First-principles data

| compound | functional | remark | result |
|---|---|---|---|
| Cmcm ScGe2(010) on Cmcm ZrGe2(010), fit 2 | r2SCAN+rVV10 | - | work of separation 3.80 J/m²; shortest distance across 2.91 Å; contact potential 1.46 eV |
| LiZnP(110) [F-43m] deposited on NaInSe2(10-14) [R-3m] | r2SCAN+rVV10 | - | work of separation 0.693 J/m²; shortest distance across 2.54 Å; interface dipole 0.0234 eV |
| I4/mmm Pt2Si(101) on C2/c Y2SiO5(10-1) | r2SCAN+rVV10 | this method failed a lab check: work of separation | work of separation 0.883 J/m² |
| CuS2(100) [Pa-3] deposited on Mg(0001) [P63/mmc] | r2SCAN+rVV10 | - | work of separation 1.71 J/m²; shortest distance across 2.32 Å; contact potential 1.40 eV |
| TaN(100) [Fm-3m] deposited on BaTiO3(100) [Amm2] | r2SCAN+rVV10 | this method failed a lab check: work of separation | work of separation 2.24 J/m² |
| Fm-3m NbN(100) on 6H SiC(10-10) | r2SCAN+rVV10 | this method failed a lab check: work of separation | work of separation 3.15 J/m² |
| Co2FeSi(100) [Fm-3m] deposited on CuAl(001) [C2/m] | r2SCAN+rVV10 | - | work of separation 5.00 J/m²; shortest distance across 2.36 Å; contact potential 0.256 eV |
| Al(110) [Fm-3m] deposited on ZrB2(10-11) [P6/mmm], fit 2 | r2SCAN+rVV10 | - | work of separation 2.62 J/m²; shortest distance across 2.17 Å; contact potential -0.163 eV |
| TaS2(0001) [P63/mmc] deposited on PbTiO3(100) [P4mm] | r2SCAN+rVV10 | this method failed a lab check: work of separation | work of separation 0.512 J/m² |
| P-4m2 Ga2AsP(112) [zincblende (110)] on Fd-3m Si(100), fit 4 | r2SCAN+rVV10 | - | work of separation 1.39 J/m²; shortest distance across 2.32 Å; interface dipole -0.0489 eV |
| LaOS(201) [Cmce] deposited on Cu2CdGeTe4(001) [I-42m] | r2SCAN+rVV10 | - | work of separation 0.605 J/m²; shortest distance across 1.90 Å; interface dipole -0.521 eV |
| TbMg(110) [Pm-3m] deposited on TiSi(001) [Pnma], fit 2 | r2SCAN+rVV10 | - | work of separation 2.41 J/m²; shortest distance across 2.66 Å; contact potential -0.238 eV |
| Ti(0001) [P63/mmc] deposited on Ge2Sb2Te5(0001) [P-3m1] | r2SCAN+rVV10 | this method failed a lab check: work of separation | work of separation 2.32 J/m² |
| Y3TaO7(100) [C2221] deposited on ScNiSb(110) [F-43m] | r2SCAN+rVV10 | - | work of separation 1.31 J/m²; shortest distance across 1.94 Å; interface dipole -2.16 eV |
| FePt(101) [P4/mmm] deposited on AcBr3(10-10) [P63/m] | r2SCAN+rVV10 | this method failed a lab check: work of separation | work of separation 0.624 J/m² |
| ZnTe(110) [F-43m] deposited on Mg3P2(110) [Ia-3] | r2SCAN+rVV10 | - | work of separation 1.25 J/m²; shortest distance across 2.32 Å; interface dipole 0.634 eV |